Calculated properties

B3LYP-D4/C-PCM run on the aqueous cleavage of the Si-O bond of Si(OH)2F-OSi(OH)3 (a cluster model of SiO2) by HF2⁻ with NH4⁺, 3 further explicit waters, etchant at 1 mol/L, its parts already together, associative path (remark: this method missed its lab check) finished: G(top) − G(bottom) at 25 °C for the two points that set the ωB97M-V barrier = 42.3 kJ/mol
r2SCAN with HSE06 band edges run on zinc-blende GeSi (F-43m), Na on Si's site (remark: a further charge may be stable) finished: maximum stable charge state, q_max = 0.00 e, lowest value of q among the stable charge states = -2 e
transition-state theory on RPBE run on single Ru adatom at a close-packed step of fcc Co(100) (remark: the same calculation in r2SCAN+rVV10 missed its lab check on barriers; the adatom is metastable, as it's lower once it enters or rearranges the surface) finished: hopping rate per path for step descent at 25 °C = 1.8e-09 s⁻¹, hopping rate per path for step descent at 100 °C = 3.3e-05 s⁻¹, hopping rate per path for step descent at 250 °C = 2.3 s⁻¹, hopping rate per path for step descent at 400 °C = 1100 s⁻¹
PBE0-D3(BJ)//ωB97X-D3(BJ) run on gas-phase bond fission of POBr3 yielding POBr2 + Br (remark: not checked against measurements) finished: bond dissociation energy (BDE) at 0 K = 2.80 eV
DFT-r2SCAN run on Zn at the (11-22)[1-100] symmetric tilt grain boundary in hcp Ru, one solute atom per 0.95 nm² (remark: this method missed its lab check) finished: energy change on moving the solute from a substitutional site in bulk Ru to the most stable segregation site = -0.36 eV
scalar-relativistic MP2 run on free pair of neutral calcium and rhodium atoms, collision: head-on, energy: CM frame, electronic state: lowest found (remark: not checked against measurements; far from CCSD(T), as second order isn't enough) finished: r_min at 3 eV = 1.549 angstrom, r_min at 10 eV = 1.423 angstrom
RPBE//rev-vdW-DF2 run on reaction Co(acac)3(g) + SiH3CH3(g) → CoSi(s) + 13/5 CH2CCHCCH(g) + 3 CO2(g) + 83/10 H2(g), acac: acetylacetonate (remark: this method missed its lab check, putting depositions too far uphill) finished: ΔE_rxn (electronic) = 10.57 eV, free energy change of the reaction at 200 °C, 1 bar of each gas = 0.56 eV, free energy change of the reaction at 300 °C, 1 bar of each gas = -1.14 eV, free energy change of the reaction at 400 °C, 1 bar of each gas = -2.85 eV
PBE0-D3(BJ) run on gaseous Zn(dmae)2, dmae: 2-dimethylaminoethoxo finished: d_Zn-O (central atom-ligand bond) = 1.863 angstrom, d_Zn-N (central atom-ligand bond) = 2.182 angstrom, partial charge on the central Zn from IAO population analysis = 1.45 e, QTAIM charge on the central Zn = 1.24 e